Computed values

## neutral Si–N hydrolysis of Si(NH₂)₂F-NHSiH₃ (Si3N4 cluster model) in water, 4 further explicit waters, in pure water, associative path
ωB97M-V/C-PCM//B3LYP-D4 results
remark: this method missed its lab check; the change with temperature is unreliable; ωB97M-V's Si-N barriers are far below those from measured etch rates
log10(k_Eyring/s⁻¹) per bond at 80 °C in pure water: 1.8
log10(k_Eyring/s⁻¹) per bond at 160 °C in pure water: 1.9

## gaseous MoCl4Br⁻, triplet, anion of: bromotetrachloromolybdenum
ωB97X-D3(BJ) results
shortest central atom–ligand distance d(Mo–Cl): 2.261 Å
longest center-to-ligand Mo–Cl distance: 2.376 Å
molybdenum–bromine distance: 2.531 Å
smallest Br–Mo–Cl bond angle: 90 °
largest angle subtended at Mo by Br and Cl: 180 °
Cl-Mo-Cl bond angle (min.): 90 °

## dehydrated a-SiO₂ (strained, exposed Si sites, 1.4 free OH nm⁻²), O atom (bonded to C and Si, and to Si of the surface; O-C 1.43 Å, O-Si 1.85 Å, O-surface Si 1.87 Å) of intact adsorbed Si(nPr)(OMe)3, coverage 0.69 per nm²
r²SCAN ΔSCF on r²SCAN+rVV10 geometries results
remark: its lab check passed, but had no case like this; one small patch, and a learned potential made the glass; the surface is metastable, as it has a lower form
O 1s BE (vs. E_vac of the adsorbate-free surface, one-point calibration to experiment): 539.00 eV
binding energy offset of the oxygen 1s photoemission peak from the substrate's own peak: 0.83 eV
ΔBE_initial(O 1s) vs. substrate peak: 1.07 eV
final-state (screening) contribution to the O 1s binding energy shift from the substrate line: -0.24 eV

## transfer of one nitrogen atom from adsorbed MoN(CO) to the Mo/N-terminated β-Mo₂N(001) surface to leave adsorbed Mo(CO)
RPBE//rev-vdW-DF2 results
remark: the saddle has no imaginary mode on a rigid slab
activation energy from the adsorbed reactant: 0.98 eV